Computed values

DFT-HSE06 predicts that the MgY₂Ga₂ (100) surface [P4/mbm, no. 127] (3.7 Å slab) (remark: doubtful: it includes the strain energy of another functional's geometry) has a surface energy of 1.4 J/m2.
PET-OMat-S (machine-learned potential) predicts that the (001) surface of Pd4Te [P-421c] (8.6 Å film) has a surface energy of 0.9 J/m2.